Q: What does BLYP give for cubic BaSrLuAsO6 (space group F-43m)?
A: The volume is 13.9 Å³ per atom.